crystal  symmetry  theory  remark  result
monoclinic ordered Cd$_{0.2}$Hg$_{0.6}$Zn$_{0.2}$S$_{0.2}$Te$_{0.8}$  No. 8  r2SCAN  -  highest zone-centre vibration of the computed cell 280.1 cm⁻¹; energy of mixing from Cd4ZnSTe4 and Hg4ZnSTe4 in the Cm structure -10.11 meV/atom
trigonal ordered Zr$_{0.5}$Ti$_{0.5}$SeTe  No. 156  LDA  doubtful: it includes the strain energy of another functional's geometry  formation energy -0.99 eV/atom
BaTe  P63/mmc  PBEsol  -  calculated smallest direct gap 1.523 eV
Hg4ZnS4Te  Imm2  optB86b-vdW  doubtful: it includes the strain energy of another functional's geometry  formation energy -0.27 eV/atom